According to HSE06+D3(BJ), MoReS3Se (P3m1) has a calculated band gap of 0.00 eV.